Calculations on an O atom (neighbours Ga at 1.83 Å (which has 4 O), Ga at 1.90 Å (3 O), Zn at 2.09 Å (4 O); 2.79 Å from the defect) at interstitial H (charge -1; as H on metal; nearest metals Ga at 1.6 Å, Ga at 2.7 Å, Zn at 3.0 Å, Zn at 3.0 Å and Ga at 3.1 Å) in amorphous Ga-Zn oxide (Ga:Zn = 2:1) with LAK ΔSCF on r2SCAN geometries (remark: not checked against measurements; a learned potential made the glass; usually not the lowest form at this charge; without the cell's charged background, about 0.2 eV higher per unit of positive charge) yield an O 1s binding energy relative to the average for oxygen in the defect-free film of 0.03 eV.
Calculations on an O atom (neighbours Zn at 1.89 Å (which has 3 O), Zn at 2.07 Å (4 O), In at 2.29 Å (6 O), In at 2.32 Å (5 O); 2.3 Å from the defect) at an O vacancy (charge 0; the missing O was bonded to 5 Zn; nearest metals Zn at 1.7 Å, Zn at 1.8 Å, Zn at 2.0 Å, Zn at 2.1 Å and Zn at 2.5 Å) in amorphous In-Zn-O with In:Zn = 1:2 with HSE06 ΔSCF on r2SCAN geometries (remark: not checked against measurements; a learned potential made the glass; it may ionize in a larger cell) yield an O 1s binding energy relative to the average for oxygen in the defect-free film of 0.01 eV.
Calculations on an O atom (bonded to 2 Si at 1.65 to 1.66 Å with an angle of 147°; 2.5 Å from the defect's centre; 1.2 Å into the amorphous SiO2 from the interface) at a Si dangling bond (backed by two Si and one Ge, a model of the Pb1 centre) with added OH (charge 0; 0.2 Å into the amorphous SiO2 from the interface) in a stack of SiO₂ on strained Si₀.₇₅Ge₀.₂₅(001) lattice-matched in plane to Si with HSE06 ΔSCF (remark: atoms' shifts narrowly missed their lab check; one small model of the interface; the alloy is an ordered stand-in) yield an O 1s chemical shift from the average binding energy in the bulk-like region of the amorphous SiO₂ in the absence of the defect of -0.26 eV.
Calculations on an O atom (bonded to 1 C at 1.56 Å and 2 Si at 1.71 to 1.76 Å; 1.8 Å from the defect's centre; 0.8 Å into the amorphous SiO2 from the interface) at a Si dangling bond (backed by three C) (charge +1; 0.6 Å into the 4H-SiC from the interface) in a stack of SiO₂ on (1-100)-oriented SiC (4H polytype) with PBEsol ΔSCF on HSE06 geometries (remark: atoms' shifts narrowly missed their lab check; one small model of the interface) yield an O 1s chemical shift from the average binding energy in the bulk-like region of the amorphous SiO₂ in the absence of the defect of 1.86 eV, an initial-state contribution to the O 1s core-level shift relative to the mean line position inside defect-free amorphous SiO₂ of 3.16 eV and a final-state relaxation component of the oxygen 1s photoemission shift from the average line inside the amorphous SiO₂ before the defect is introduced of -1.30 eV.